[DFT (r2SCAN)] Mo4 Sc3 (I4/mmm, #139): volume per atom = 18.7 Å³/atom
[r2SCAN+D3(BJ)-ATM] Hf1 O6 Sr2 Ti1 (C2/m, #12), Ta(Ti), 1 of 4 replaced (remark: doubtful: the moment doesn't fit the electron count, so bands are partly filled on this k-mesh): total magnetic moment per cell = 0.767 Bohr magnetons, maximum local spin moment = 0.224 Bohr magnetons
[DFT (PBEsol)] Pd2Si (P31m), Al substituting for Pd (4-fold site), 1 in 18: mean density of states in a window of roughly ±0.4 eV centred on EF = 0.192 states/eV per atom
[PET-MAD-S 1.6 (machine-learned potential)] C1 Sb2 Sc2 Y2 (I4/mmm, #139): C44 = 24.81 GPa, Poisson's ratio νH in the Hill approximation = 0.256, longitudinal sound velocity vl (polycrystalline) = 4.849 km s⁻¹, shear sound speed (polycrystalline) = 2.776 km s⁻¹, Debye temperature derived from elastic moduli = 324.9 K
[DFT (r2SCAN)] ilmenite ZnSnO3: a-axis length = 5.313 Å, lattice constant c = 14.06 Å [lab value: a = 5.284, c = 14.091 Å (ilmenite, powder X-ray diffraction)]
[hybrid DFT (HSE06)] C2 K2 Mg1 O6 (R-3m, #166), H(i)⁰, 33-atom simulation cell (remark: doubtful: the result may have an error that comes from the set-up or the analysis): maximum local spin moment = 0.261 Bohr magnetons
[DSH] Al2 Fe2 Ir2 Ti1 Zr1 (P-4m2, #115), Zn(Fe), 1 of 8 replaced: theoretical width of the largest electronic gap close to EF = 1.430 eV, theoretical HOMO-LUMO gap = 1.430 eV
[DFT (PBEsol)] Co1 V1 (Pm-3m, #221), (110)-oriented surface, 6.1 Å thick film: net magnetic moment μ = 0.36 Bohr magnetons per atom
[DFT (r2SCAN)] C3 Cr2 Hf2 (C2/m, #12), (001)-oriented surface, 4.8 Å thick film: mean density of states in a window of roughly ±0.2 eV centred on EF = 0.504 states/eV per atom, electron spin polarization in an energy window around EF = 33.40 %, maximum local spin moment = 2.501 Bohr magnetons
[DFT (PBEsol)] Ga1 Ir1 Y1 (Pnma, #62), Ti(Y), 1 of 8 replaced: ΔE_sub = 0.99 eV
[r2SCAN+rVV10] Ga1 In1 Se2 (P-6m2, #187), Va(In)⁰ (next to 1 In and 3 Se), 48-atom simulation cell (remark: doubtful): total magnetic moment per cell = 0.333 Bohr magnetons, maximum local spin moment = 0.023 Bohr magnetons
[DFT (r2SCAN)] Ca1 O6 V2 (C2/m, #12), Ta(Ca), x_Ta = 25%: total magnetic moment per cell = 3 Bohr magnetons, maximum local spin moment = 0.631 Bohr magnetons
[AM05] Al2 C5 Si2 Zr2 (R-3m, #166) (remark: doubtful: it includes the strain energy of another functional's geometry): formation energy from the elements = -0.32 eV atom⁻¹
[DFT (r2SCAN)] Nb8 Ni1 Pt3 (C2/m, #12): crystal density = 11.59 g/cc, mean nearest-neighbor separation = 2.743 Å, a-axis length = 8.402 Å, lattice parameter b = 7.358 Å, lattice constant c = 6.760 Å, interaxial angle β in the conventional cell = 108.0 deg
[DFT (r2SCAN)] As1 Fe1 Mn1 (F-43m, #216), (110)-oriented surface, 9.6 Å thick film (remark: doubtful): work function = 4.08 eV
[HISS] Re1 Te2, Va(Te)⁰ (site 2 of 4) in a sheet, 36-atom simulation cell (remark: doubtful): ionization energy = 5.00 eV